Calculated properties

1. niobium replacing one host atom in the outermost plane of the tantalum (110) surface: RPBE on rescaled rev-vdW-DF2 geometries (remark: the same calculation in rev-vdW-DF2 missed its lab check on pure metals) Nb_Ta defect formation energy with chemical potentials from solid Nb and solid Ta -0.20 eV, energy of the impurity at this site relative to the same kind of site 4.6 Å deep (negative means more stable here) -0.19 eV
2. O interstitial near the SiO₂/Si₃N₄ interface, 1.4 Å from interface 2 in a-Si₃N₄, bonded to 2 Si for q = +2 and to 2 Si for q = -2: hybrid DFT (HSE06) (remark: one site in one model; its depth differs with its charge) total spin magnetic moment (q = +1) 1 Bohr magnetons, length of the shortest bond formed by the O atom, with Si, charge state +1 1.605 Å, q_IAO(O), charge state +1 -0.88 e, largest Hirshfeld atomic magnetic moment, on N, in charge state +1 0.37 Bohr magnetons
3. MoSi₂ (I4/mmm, No. 139), magnesium atom occupying a molybdenum lattice site, element-rich limits at μi = μi(pure element) or where a vacancy formation energy reaches zero, other compounds neglected: PBEsol on r²SCAN geometries (remark: not checked against measurements; may not be converged with the cell's size) heat of solution of bulk magnesium at the Mo-rich limit 3.41 eV, heat of solution of bulk magnesium at the Si-rich limit 1.60 eV
4. reaction Ir(CH2CHCHCH2)(Cp)* → Ir(Cp)* + CH2CHCHCH2* on Ir(100): rev-vdW-DF2 (remark: this method missed its lab check; the path may rise further; only an estimate, as no saddle converged) transition-state energy relative to the adsorbed reactant 1.67 eV, apparent activation energy relative to the gas-phase reactant 0.18 eV
5. O vacancy with 2 N in place of 2 O beside it near the interface of SiO2 on the polar faces of GaN, depth 0.7 Å in a-SiO₂ from interface 1 with the Ga face (0001) of GaN: hybrid DFT (HSE06) (remark: one site in one model; involves a charge at which two N have bonded as N2 or its anion; its depth differs with its charge) total spin magnetic moment (q = +4) 0.00 Bohr magnetons
6. amorphous ternary oxide containing indium and zinc in a mole ratio of 1 to 3, Zn atom (neighbours O at 1.87, 1.87 and 1.90 Å; nearest metal Zn at 2.74 Å; 3.6 Å from the defect) at interstitial H (charge +1; as a hydroxyl; nearest metals Zn at 2.4 Å, Zn at 2.5 Å, In at 2.6 Å, In at 2.9 Å and Zn at 2.9 Å): DFT (r2SCAN) (remark: not checked against measurements; a learned potential made the glass; includes a lasting rearrangement of the glass; without the cell's charged background, about 0.2 eV higher per unit of positive charge; with the core hole its sign may differ) Zn 1s BE shift (initial state only) vs. mean Zn BE of the defect-free film 0.75 eV, initial-state chemical shift of the Zn 1s XPS binding energy from the same atom's defect-free value 0.65 eV
7. hydroxylated wurtzite ZnO(10-10), with 3.0 terminal OH, 3.0 bridging OH and 3.0 H2O per nm², surface O atom (bonded to H and 3 Zn; donating an H bond to O; 1.6 Å below the adsorbate-free surface's top heavy atom) beside reacted EtSH (split into C2H5S (on Zn) and H2O (with OH from the slab, with no bond to the surface)), coverage 0.75 per nm²: r²SCAN+rVV10 (remark: other products may be lower) O–H bond length 1.02 Å, shortest O–Zn bond length 1.98 Å, longest O–Zn bond length 2.01 Å, H···A contact length of the donated hydrogen bond (A = O) 1.58 Å
8. freestanding (101)-oriented ZrO₂ thin film 8 cation layers thick, cut from the ferroelectric orthorhombic Pca2_1 phase, polar axis [001], coverage of 4 H₂O per 37 Å² on each face, with 1 H⁺ per 37 Å² shifted from the positive face to the negative face: r²SCAN+rVV10 (remark: not checked against measurements; some molecules are loosely bound and turn easily; sensitive to the arrangement of H) electron potential energy in vacuum outside the positive polar surface minus that outside the negative one 1.16 eV
9. BN (F-43m, No. 216), oxygen atom occupying a nitrogen lattice site paired with an oxygen atom occupying a nitrogen lattice site, charge 0, Cs symmetry, atom: the defect's O with the longer distance to its nearest B, with 3 B as neighbours: DFT (r2SCAN) largest principal self-force constant with all other atoms frozen 30.2 eV/Å², self-force constant along the middle principal axis with the rest of the lattice frozen 27.8 eV/Å², smallest eigenvalue of the on-site force-constant matrix with all other atoms held fixed 21.8 eV/Å²
10. tetragonal (P42/nmc) HfO2 with Y on 6.25% of the cation sites, Ce on 3.12% of the cation sites and compensating vacancies on 1.56% of the O sites, stress-free, one quasi-random Hf29Y2CeO63 cell: DFT-LDA (remark: the same calculation in r2SCAN+rVV10 missed its lab check; linear only in small fields) εr^S (static, mean) 38.2, smallest principal component of the clamped static dielectric tensor 22.8, middle principal static relative permittivity at fixed strain 40.6, largest principal low-frequency dielectric constant, clamped (fixed strain) 51.2
11. Al₂SiO₅ layer on the (0001) surface of GaN, N atom (bonded to 1 H at 1.01 Å and 3 Ga at 1.95 to 1.96 Å; bonded to the added H; 6.4 Å into the GaN from the interface at the N face (000-1) of GaN) at interstitial H (charge +1; 5.4 Å into the GaN from the interface at the N face (000-1) of GaN) in a stack: r²SCAN ΔSCF on HSE06 geometries (remark: atoms' shifts narrowly missed their lab check; one small model of the interface) N 1s core-level shift relative to the mean binding energy inside defect-free GaN 1.31 eV
12. (101) surface of α-cristobalite SiO₂ with 4.9 Q³ silanols/nm², band of the antisymmetric N-C stretch of CH3 bonded to N (mixed with the rock of CH3 bonded to N; the 2nd highest in wavenumber of 3 such; one mode per cell) at the reacting site after the step Hf-O-H* + SiH(NMe2)3 → Hf-O-SiH(NMe2)2* + HNMe2 (earlier: HfCl4 binds at O-H and loses Cl as HCl, then H2O replaces the grafted group's Cl with OH, releasing HCl (three times)), 1.6 nm² surface cell: rev-vdW-DF2 (remark: the product may have lower forms) average length of the stretching bonds 1.478 Å